Calculations on ScAgSn (P6$_3$mc, No. 186) with DFT-HSE06 yield a calculated band-gap energy of 0.0 eV.

With DFT-r2SCAN, we obtain for Ca$_3$RhZn$_8$ (R3m, No. 160) an interband imaginary permittivity ε″ at 3 eV of 11 and an interband imaginary permittivity ε″ at 5 eV of 5.8.

Calculations on Y$_2$SbP (R$\bar{3}$m, No. 166) with DFT-HSE06 yield a calculated SOC-corrected band gap of 0.00 eV.

With DFT-r2SCAN, we obtain for ScZrTi$_2$P$_2$ (I4mm, No. 107) an average net Bader charge per Sc atom of 1.49 e, an average net Bader charge per Zr atom of 1.25 e, an average net Bader charge per Ti atom of 0.72 e and an average net Bader charge per P atom of -2.09 e.

With r²SCAN+rVV10, we obtain for La$_5$InTe$_4$ (I4/m, No. 87) a reflectance dip wavelength of 480 nm and a R$_{min}$ at the reflectivity dip of 20 %.

With DFT-r2SCAN, we obtain for V$_4$IrGaC$_2$ (P$\bar{6}$m2, No. 187) a maximum ρλ over the transport axes of 33.5 ×10⁻¹⁶ Ω m².

With r²SCAN shifted to the HSE06 gap + spin-orbit coupling, we obtain for AgIn$_2$SbTe$_2$ (Cmc2$_1$, No. 36) a refractive index along the a axis at 589 nm of 3.80, a b-axis refractive index at 589 nm of 3.05 and a n (E ∥ c, λ = 589 nm) of 3.40.

Calculations on Y$_2$HfAg (P4/mmm, No. 123) with DFT-r2SCAN yield a shear elastic modulus of 33.2 GPa, a Young modulus of 85.8 GPa, a Poisson's ratio (μ) of 0.29, a density ρ of 7.64 g/cm³, a bulk modulus of elasticity of 68.1 GPa and an elastic anisotropy index Aᵁ of 0.89.

With DFT-r2SCAN, we obtain for Li$_3$Mg$_2$SbS$_6$ (C2/m, No. 12) an electron band mass of 0.89 m₀.

With DFT-r2SCAN, we obtain for Ba$_6$AuIn$_2$N (P2$_1$/c, No. 14) a spontaneous magnetization of 0.058 T and a spin polarisation at the Fermi level of -90 %.

Calculations on NiZn$_2$In (Cmcm, No. 63) with DFT-r2SCAN yield a bandwidth of hyperbolic dispersion of 0.00 eV and an average interband contribution to Im(ε) in the 800–2500 nm range of 40.

With DFT-r2SCAN, we obtain for Zr$_2$TiNi$_4$As$_4$ (Pm, No. 6) a volume per atom of 16 Å^3/atom.